First-principles data

Q: What does r2SCAN on HSE06 geometries give for Ga on In's site next to N on O's site in bixbyite In2O3 in Ia-3 (charge 0, spin 1/2, on the In site with 6 O at a mean 2.19 Å, about C1 symmetry, nucleus: In with 5 O at 2.15 to 2.23 Å and 1 N at 2.18 Å, 2.18 Å from the atom with the most spin) (remark: the sign means little, as η is near 1)?
A: The quadrupole coupling eQVzz/h of ¹¹⁵In is 132 MHz.